nitrided GeO2 layer on (001)-oriented Ge, mean line of the regular Ge atoms inside the Ge in a stack by PBEsol ΔSCF on HSE06 geometries (remark: one small model of the interface) => difference of the Ge 2p binding energy from that of gaseous GeH4 (the solid's counted from the valence band maximum of Ge, and the gas's from the vacuum level) -7.23 eV